[HSE06 on r2SCAN+rVV10 geometries] a free-standing (111) film of 3 cation layers cut from polar orthorhombic (Pca21) HfO2, polar axis c, with 4 H2O taken up on each face per 45 Å² cell (remark: this method missed its lab check; some molecules are loosely bound and turn easily; sensitive to the arrangement of H; the k-mesh can miss a band edge): ionisation energy I from bulk Ev at the surface with positive bound charge = 6.23 eV, bulk-referenced IP on the negative side of the polarization = 8.78 eV